| crystal | system | method | remark | ¹⁷O QCC (C_Q) [MHz] |
|---|---|---|---|---|
| amorphous InGaZnO4 quenched at 270 K/ps | O atom (bonded to 3 In and 1 Zn; 3.04 Å from the defect) at an O vacancy holding two H (charge 0; as two H on metals; the missing O was bonded to 2 In, 1 Ga and 1 Zn; nearest metals Ga at 1.8 Å, In at 2.2 Å, In at 2.3 Å, Zn at 2.3 Å and In at 3.6 Å) | LAK on r2SCAN geometries | such values missed their lab check; a learned potential made the glass | 3.26 |